Simulation summary

ZrTi₂HfS₈ in No. 10, neutral vacancy on the sulfur sublattice (next to 2 Hf and 1 Ti), 24-atom host supercell by PBE+D3(BJ) (remark: doubtful: the moment doesn't fit the electron count, so bands are partly filled on this k-mesh) → computed HOMO-LUMO gap 0.000 eV
InScY₂N₄ in No. 12 by r2SCAN+D3(BJ)-ATM → ΔE_f -1.54 eV/atom